| Compound | Symmetry | System | Method | Result |
|---|---|---|---|---|
| Na4In3GaS8 | R-3m | - | r²SCAN | EFG tensor eigenvalue V_zz for In 1.54 ×10²¹ V/m²; quadrupole asymmetry parameter for indium 0.26; size of the In NMR quadrupolar coupling C_Q 28.8 MHz; highest nuclear quadrupole resonance frequency of indium 4.77 MHz; EFG tensor eigenvalue V_zz for Ga 0.45 ×10²¹ V/m²; quadrupole asymmetry parameter for gallium 0.00 |
| Ca2IrPd3Sb4 | P-4m2 | - | r²SCAN | DOS at the Fermi level (SOC included) 0.55 per eV per atom |
| CeCa2H8 | Immm, no. 71 | - | r²SCAN | density of states effective mass for electrons 31 m₀; effective conduction band density of states (300 K) 4.3e+21 cm^-3; energy of the next conduction band above the lowest one 0.00 eV; hole effective mass m_p* 1.2 m₀; DOS effective mass m*_DOS (holes) 2.4 m₀; effective density of states in the valence band at 300 K 9.1e+19 cm^-3 |
| V3CrNa3Se8 | R-3m, no. 166 | - | r²SCAN | atomic volume 21.8 Å³ per atom |
| Rb2BrF6 | C2/m, no. 12 | - | r2SCAN shifted to the HSE06 gap | refractive index n for 589 nm light polarised at 20° to the c axis 1.70; index of refraction for b-polarized light (589 nm) 1.74; 589 nm refractive index along an indicatrix axis inclined at 20° to a 2.30 |
| Ag2Se | Cmcm | - | r²SCAN | electronic DOS at the Fermi energy 0.098 per eV per atom |
| PtBiO3 | P2_1/m, no. 11 | - | HSE06 | calculated minimum direct band gap 1.97 eV; calculated E_g^SOC 1.70 eV; calculated smallest direct gap including spin–orbit coupling (SOC) 1.81 eV |
| NiFeTa4 | P4/mcc, no. 124 | - | r²SCAN | ρλ figure of merit along the worst transport axis 16.1 ×10⁻¹⁶ Ω m²; spin polarization of the current 24 % |
| Pd7La3As4 | C2/m, no. 12 | - | r²SCAN | average atomic basin volume of lanthanum from Bader analysis 20.7 Å^3; average atomic basin volume of palladium from Bader analysis 18.6 Å^3; average atomic basin volume of arsenic from Bader analysis 20.4 Å^3 |
| GaAuV4C2 | P-6m2, no. 187 | - | r²SCAN | shortest V–C bond length 2.00 Å; shortest V–Ga bond length 2.70 Å; shortest V–Au bond length 2.81 Å |
| Sn4Co2Sc3 | C2/m, no. 12 | recoil-free γ-ray resonance absorption by tin-119 | r²SCAN | mean isomer shift δ with respect to CaSnO3 or SnO2 1.81 mm/s |
| Bi2VTi6 | P-62m, no. 189 | - | r²SCAN | Bader partial charge averaged over Ti sites 0.85 e; Bader partial charge averaged over V sites -1.85 e; Bader partial charge averaged over Bi sites -1.62 e |
| In2HgNa2I6 | P-1, no. 2 | - | r2SCAN+rVV10 | EFG tensor eigenvalue V_zz for Na 0.42 ×10²¹ V/m²; quadrupole asymmetry parameter for sodium 0.53; size of the Na NMR quadrupolar coupling C_Q 1.05 MHz; highest nuclear quadrupole resonance frequency of sodium 0.546 MHz; EFG tensor eigenvalue V_zz for In -16.4 ×10²¹ V/m²; quadrupole asymmetry parameter for indium 0.18 |
| Sc2Ag3YTe6 | C2/m, no. 12 | - | r2SCAN+rVV10 | B/G 3.10; longitudinal wave velocity 3.56 km s⁻¹; transverse speed of sound 1.69 km s⁻¹; average speed of sound 1.90 km s⁻¹; Debye temperature θ_D 188 K; κ_L,min 0.43 W m⁻¹ K⁻¹ |
| SnLa3N | Pm-3m, no. 221 | - | r2SCAN+rVV10 | DOS at the Fermi level (SOC included) 0.62 per eV per atom |
| Ga3AuPd4Ba2 | P-4m2, no. 115 | - | r²SCAN | imaginary part of the dielectric constant due to interband transitions at 3 eV 8.2; imaginary part of the dielectric constant due to interband transitions at 5 eV 4.9 |
| Ni12SrSi6 | R-3m, no. 166 | - | r²SCAN | Bader partial charge averaged over Sr sites 1.43 e; Bader partial charge averaged over Ni sites -0.38 e; Bader partial charge averaged over Si sites 0.53 e |
| NiCu3S4 | I-42m, no. 121 | - | r²SCAN | mean local plus induced spin moment per Ni atom 1.48 μB |
| AgTbFr2Br6 | Fm-3m, no. 225 | - | r2SCAN+rVV10 | shortest Tb–Br bond length 2.78 Å; shortest Ag–Br bond length 2.82 Å; shortest Fr–Br bond length 3.96 Å |
| Ba2Pt6InGe | C2/m | - | r²SCAN | small-sphere absorption in water over the 400–700 nm range 16 μm²/μm³; small-sphere absorption in water over the 700–1350 nm range 5.9 μm²/μm³ |
| Rb3KPo2 | P-4m2 | - | r2SCAN+rVV10 | density of states effective mass for electrons 0.27 m₀; effective conduction band density of states (300 K) 3.5e+18 cm^-3; energy of the next conduction band above the lowest one 1.04 eV; hole effective mass m_p* 14 m₀; DOS effective mass m*_DOS (holes) 9.6 m₀; effective density of states in the valence band at 300 K 7.5e+20 cm^-3 |
| CH3Cl | Cmc2_1, no. 36 | - | r2SCAN+rVV10 | bulk modulus B 10 GPa |
| Cr3GaMg2S8 | R-3m, no. 166 | - | r²SCAN | hole eff. mass (ab plane) 7.2 m₀; hole effective mass along the c axis 8.8 m₀ |
| TiIBr | Pmn2_1, no. 31 | - | r2SCAN+U+rVV10 | DOS effective mass m*_DOS (holes) 7.5 m₀; effective density of states in the valence band at 300 K 5.1e+20 cm^-3; E(VB) − E(VB−1) in the spin channel of the valence-band maximum 0.01 eV |